Computed values

crystal; case; method; remark; result
attack of H₃PO₄(aq) that breaks the Si–N bond of Si(NHSiH₃)₂(OH)-NHSiH₃ (a cluster representing silicon nitride); 1 M etchant, 3 more waters treated explicitly, associative channel; r2SCAN-D4/SMD//B3LYP-D4; "this method missed its lab check; the vibrations don't confirm a saddle"; G(TS1) − G(separated reactants) for Si–O formation at 25 °C 41.1 kJ/mol
oxidative attack of H₂O₂ on the Si–Si bond of SiH(SiH₃)F–SiH₃ (a cluster representing silicon) in water; stepwise oxidation mechanism, 3 additional explicit waters, etchant concentration 1 mol/L; ωB97M-V/SMD//B3LYP-D4; "this method missed its lab check; in ωB97M-V/SMD it lies below a neighboring minimum, so is no barrier from that side"; free energy of TS1 (Si–O formation with H transfer) relative to the isolated reactants at 25 °C 38.3 kJ/mol
aqueous Si(OH)₂F-OSi(OH)₃ + HCl reaction (Si–O cleavage, SiO₂ cluster model); with 3 extra water molecules treated explicitly, 1 mol L⁻¹ preassembled etchant, via an associative pathway; PBE0-D3(BJ)/SMD//B3LYP-D4; "this method missed its lab check; in ωB97M-V/SMD it lies below a neighboring minimum, so is no barrier from that side"; free energy of TS1 (Si–Cl formation with H transfer) relative to the isolated reactants at 25 °C 73.6 kJ/mol
F⁻-mediated splitting of Ge(OH)F₂-OGe(OH)₃ (GeO₂ model cluster) at its Ge–O bond under aqueous conditions; 1 M etchant, 3 more waters treated explicitly, associative channel; r2SCAN-D4/SMD//B3LYP-D4; "this method missed its lab check; in ωB97M-V/SMD it lies below a neighboring minimum, so is no barrier from that side"; G(TS1) − G(separated reactants) for Ge–F formation at 25 °C -8.5 kJ/mol
aqueous cleavage of the Si-O bond of SiF3-OPO(OH)2 (a cluster model of phosphosilicate glass) by F⁻; 1 M etchant, 3 more waters treated explicitly, associative channel; ωB97M-V/SMD//B3LYP-D4; "this method missed its lab check; no saddle was found, so a constrained structure stands in for it"; G(TS1) − G(separated reactants) for Si–O formation at 25 °C -23.8 kJ/mol
aqueous Ge-Sn scission with OH⁻ as the etching species (GeF₃-SnH₃ cluster for GeSn); 1 M etchant, 3 more waters treated explicitly, associative channel; LC-ωPBE-D3(BJ)/SMD//B3LYP-D4; "this method missed its lab check; no saddle was found, so a constrained structure stands in for it"; free energy of TS1 (Ge–O formation with H transfer) relative to the isolated reactants at 25 °C 41.3 kJ/mol
the aqueous cleavage of the Si-O bond of Si(OH)3-OAl(OH)2(H2O) (a cluster model of a silicate of Al) by acid hydrolysis with H3O⁺; 3 further explicit waters, etchant at 1 mol/L, associative path; r2SCAN-D4/SMD//B3LYP-D4; "this method missed its lab check; in ωB97M-V/SMD it lies below a neighboring minimum, so is no barrier from that side; includes the metal's uptake of water; the metal may hold too few waters; forms with a further bridge, which can be much lower, were left out"; Gibbs free energy of the first transition state (Si-O bond formation and 2 H transfers) relative to the separated reactants at 25 °C 37.4 kJ/mol
aqueous-phase Si–C bond cleavage by H2O in a Si(OH)₃-CH₃ cluster model of low-k organosilicate glass; associative route in pure H₂O, 3 explicit waters in addition to the reactants; r2SCAN-D4/SMD//B3LYP-D4; "this method missed its lab check; in ωB97M-V/SMD it lies below a neighboring minimum, so is no barrier from that side"; Gibbs free energy of the first transition state (Si-O bond formation and 2 H transfers) relative to the separated reactants at 25 °C 93.8 kJ/mol
acidic hydrolysis of Si(SiH₃)₃–Br (a cluster model for Si after halogen-based etching) at its Si–Br bond by H₃O⁺ in water; 1 M etchant, 3 more waters treated explicitly, associative channel; ωB97M-V/SMD//B3LYP-D4; "this method missed its lab check; no saddle was found, so a constrained structure stands in for it; probably too high, as the hydronium must stay beside the bond"; "G(TS1) − G(separated reactants) for Si–O formation at 25 °C 61.0 kJ/mol; ΔG‡ of the second TS (Si–Br scission with H transfer, 25 °C) measured from the separated reactants 90.1 kJ/mol"
the aqueous cleavage of the In-As bond of In(OH)2(H2O)-AsH2 (a cluster model of InAs) by HF; 3 further explicit waters, etchant at 1 mol/L, a path on which the metal first binds the new group; DLPNO-CCSD(T)/CBS//B3LYP-D4 plus ωB97M-V/SMD solvation; "this method missed its lab check; no saddle was found, so a constrained structure stands in for it; includes the metal's uptake of water; the metal may hold too few waters"; G(TS1) − G(separated reactants) for In–F formation at 25 °C 21.9 kJ/mol
F⁻-induced scission of the Si-Cl bond of the halogen-etched Si model cluster Si(SiH₃)₃-Cl in water; 1 M etchant, 2 more waters treated explicitly, associative channel; LC-ωPBE-D3(BJ)/SMD//B3LYP-D4; "this method missed its lab check; no saddle was found, so a constrained structure stands in for it; in ωB97M-V/SMD it lies below a neighboring minimum, so is no barrier from that side"; G(TS1) − G(separated reactants) for Si–F formation at 25 °C 28.1 kJ/mol
aqueous cleavage of the B-O bond of B(OH)2-OSi(OH)3 (a cluster model of borosilicate glass) by H2O2 (keeping its O-O bond); 1 M etchant, 3 more waters treated explicitly, associative channel; LC-ωPBE-D3(BJ)/SMD//B3LYP-D4; "this method missed its lab check; in ωB97M-V/SMD it lies below a neighboring minimum, so is no barrier from that side"; free energy of TS1 (B–O formation with H transfer) relative to the isolated reactants at 25 °C 45.1 kJ/mol
aqueous cleavage of the Si-H bond of Si(OSiH3)2(SiH3)-H (a cluster model of silicon's native oxide) by F⁻; 1 M etchant, 3 more waters treated explicitly, associative channel; PBE0-D3(BJ)/SMD//B3LYP-D4; "this method missed its lab check; no saddle was found, so a constrained structure stands in for it"; G(TS1) − G(separated reactants) for Si–F formation at 25 °C 56.5 kJ/mol
the aqueous cleavage of the Si-Si bond of Si(OH)F-Si on an edge of a ten-atom cage cut from silicon and capped with H, as on a (100) face (a cluster model of silicon) by F⁻; 3 further explicit waters, etchant at 1 mol/L, associative path; ωB97M-V/SMD//B3LYP-D4; "this method missed its lab check; in ωB97M-V/SMD it lies below a neighboring minimum, so is no barrier from that side"; G(TS1) − G(separated reactants) for Si–F formation at 25 °C 12.1 kJ/mol
the aqueous cleavage of the Si-Ge bond of SiH2(GeH3)-GeH3 (a cluster model of SiGe) by NH2O⁻; 3 further explicit waters, etchant at 1 mol/L, associative path; ωB97M-V/C-PCM//B3LYP-D4; "this method missed its lab check; no saddle was found, so a constrained structure stands in for it"; G(TS1) − G(separated reactants) for Si–O formation at 25 °C 33.1 kJ/mol
aqueous cleavage of the Si-O bond of Si(OSi(OH)3)F2-OSi(OH)3 (a cluster model of SiO2) by H3PO4; 1 M etchant, 3 more waters treated explicitly, associative channel; ωB97M-V/C-PCM//B3LYP-D4; "this method missed its lab check; in ωB97M-V/SMD it lies below a neighboring minimum, so is no barrier from that side"; G(TS1) − G(separated reactants) for Si–O formation at 25 °C 14.4 kJ/mol
B–O bond scission by HF(aq) in the BF₂-OSi(OH)₃ cluster model of borosilicate glass; 1 M etchant, 3 more waters treated explicitly, associative channel; ωB97M-V/C-PCM//B3LYP-D4; "this method missed its lab check; in ωB97M-V/SMD it lies below a neighboring minimum, so is no barrier from that side"; free energy of TS1 (B–F formation with H transfer) relative to the isolated reactants at 25 °C 16.3 kJ/mol
aqueous cleavage of the Si-O bond of SiF3-OSO2OH (a cluster model of SiO2 in sulfuric acid) by HF2⁻; 1 M etchant, 3 more waters treated explicitly, associative channel; LC-ωPBE-D3(BJ)/SMD//B3LYP-D4; "this method missed its lab check; no saddle was found, so a constrained structure stands in for it"; G(TS1) − G(separated reactants) for Si–F formation at 25 °C -56.0 kJ/mol
aqueous cleavage of the Ge-Si bond of GeH-Si at a corner of a ten-atom cage cut from silicon and capped with H, as on a (111) face, with Si elsewhere (a cluster model of SiGe) by OH⁻; 3 more waters included explicitly, 1 mol dm⁻³ etchant, proceeds directly with no adduct; LC-ωPBE-D3(BJ)/SMD//B3LYP-D4; "this method missed its lab check; no saddle was found, so a constrained structure stands in for it"; free energy of activation for the first step (Ge–O bond formation with Ge–Si bond scission and H transfer) measured from the separated reactants at 25 °C 146.9 kJ/mol
the aqueous cleavage of the Si-F bond of Si(SiH3)3-F (a cluster model of silicon after a halogen's etch) by water; 6 further explicit waters, in pure water, associative path; PBE0-D3(BJ)/SMD//B3LYP-D4; "this method missed its lab check; no saddle was found, so a constrained structure stands in for it"; G(TS1) − G(separated reactants) for Si–O formation at 25 °C 32.7 kJ/mol
the aqueous cleavage of the Si-Br bond of Si(SiH3)3-Br (a cluster model of silicon after a halogen's etch) by water (helped by F⁻); 3 further explicit waters, etchant at 1 mol/L, associative path; LC-ωPBE-D3(BJ)/SMD//B3LYP-D4; "this method missed its lab check; no saddle was found, so a constrained structure stands in for it; in ωB97M-V/SMD it lies below a neighboring minimum, so is no barrier from that side"; G(TS1) − G(separated reactants) for Si–O formation at 25 °C 25.5 kJ/mol
aqueous cleavage of the Si-Si bond of Si(OH)-Si across the dimer of a nine-atom cage cut from Si(100) and capped with H (a cluster model of silicon) by HF; 1 M etchant, 3 more waters treated explicitly, associative channel; LC-ωPBE-D3(BJ)/SMD//B3LYP-D4; "this method missed its lab check; in ωB97M-V/SMD it lies below a neighboring minimum, so is no barrier from that side"; Gibbs free energy of the first transition state (Si-F bond formation and 2 H transfers) relative to the separated reactants at 25 °C 54.6 kJ/mol
Si–F bond scission by OH⁻(aq) in the Si(SiH₃)₃–F cluster representing a halogen-etched Si surface; 1 further explicit water, etchant at 1 mol/L, associative path; ωB97M-V/C-PCM//B3LYP-D4; "this method missed its lab check; no saddle was found, so a constrained structure stands in for it; with so few waters the separated reactants lie too high, so the etchant seems too reactive"; free energy of TS1 (Si–O formation with H transfer) relative to the isolated reactants at 25 °C 29.2 kJ/mol
wet-chemical oxidation of the Si-Ge bond in native-oxide-capped SiGe (Si(OSiH₃)(GeH₃)₂-GeH₃ cluster) by aqueous H₂O₂; stepwise oxidation mechanism, 3 additional explicit waters, etchant concentration 1 mol/L; ωB97M-V/C-PCM//B3LYP-D4; "this method missed its lab check; in ωB97M-V/SMD it lies below a neighboring minimum, so is no barrier from that side"; Gibbs free energy of the first transition state (Si-O bond formation and 2 H transfers) relative to the separated reactants at 25 °C 89.3 kJ/mol